Simulation summary

Rb2GeBr3Cl2I (space group Cm)
functional: GGA-PBEsol
mean bond length between the Rb site and its 12 nearest neighbours: 3.712 Å